a (114)-oriented tetragonal La2 Sr3 Te10 surface in I4/mmm was studied in r2SCAN+rVV10, where its surface energy per unit area equals 0.5 J/m^2.
Within r2SCAN+rVV10, a (210)-oriented tetragonal Nb1 Te2 Ti5 surface in P4̄m2 is found to have a surface energy per unit area of 1.7 J/m^2.
Within r²SCAN, a (112̄4)-oriented hexagonal ordered Ta₀.₅Nb₀.₅N surface in P6̄ is found to have a surface energy per unit area of 2.6 J/m^2.
a (151)-oriented orthorhombic Bi2 La2 O12 Ti3 surface in Aea2 was studied in r²SCAN, where its surface energy per unit area equals 1.1 J/m^2.
a (102)-oriented tetragonal Nb2 O6 Ta1 surface in P4₂/mnm was studied in r²SCAN, where its surface energy per unit area equals 1.2 J/m^2.
The (331) surface of LiAuSb in F-43m was studied in r²SCAN, where its surface energy per unit area equals 0.7 J/m^2.
a (112̄1)-oriented trigonal ordered MgTe₀.₇₅S₀.₂₅ surface in P3m1 was studied in r2SCAN+rVV10, where its surface energy per unit area equals 0.5 J/m^2.
The (101) surface of LiAu2Tl in Pmma was studied in r²SCAN (remark: perhaps lowered by a distortion), where its surface energy per unit area equals 0.4 J/m^2.
Within r2SCAN+rVV10, a (0001)-oriented trigonal Br1 Cl1 Na2 Rb2 Sb2 Sn2 surface in P3̄m1 (remark: may be polar) is found to have a surface energy per unit area of 0.5 J/m^2.
Within r2SCAN+rVV10, a (112̄0)-oriented rhombohedral Co1 Ga3 Na4 O8 surface in R3̄m (spin polarization neglected) is found to have a surface energy per unit area of 2.0 J/m^2.
a (101)-oriented tetragonal As1 Ga1 Ge1 surface in P4₁2₁2 was studied in r²SCAN, where its surface energy per unit area equals 0.9 J/m^2.
a (101̄0)-oriented rhombohedral Ba1 F6 Pd1 surface in R3̄m was studied in r²SCAN, where its surface energy per unit area equals 0.3 J/m^2.